DFT results

With HSE06 on r2SCAN geometries, we obtain for a Zn atom (bonded to 4 O; 3.78 Å from the defect) at an O vacancy holding one H (charge -1; as H on metal; the missing O was bonded to 2 Ga and 1 Zn; nearest metals Zn at 1.8 Å, Ga at 1.9 Å, Ga at 2.1 Å, Zn at 2.7 Å and Ga at 3.4 Å) in amorphous Ga-Zn oxide (Ga:Zn = 1:2) (remark: such values missed their lab check; a learned potential made the glass; metals trap two of the electrons, and in HSE06 such forms are almost never as stable as charge +1) a QCC C_Q for Zn-67 of 38.0 MHz.
Calculations on a Zn atom (bonded to 4 O; 3.38 Å from the defect) at an O vacancy (charge 0; the missing O was bonded to 1 In and 3 Zn; nearest metals Zn at 1.3 Å, Zn at 1.5 Å, Zn at 2.1 Å, In at 2.6 Å and In at 3.4 Å) in a-InZnO (In:Zn = 1:5) with r²SCAN (remark: such values missed their lab check; a learned potential made the glass; includes a lasting rearrangement of the glass) yield a QCC C_Q for Zn-67 of 13.6 MHz and a quadrupolar asymmetry of 0.14.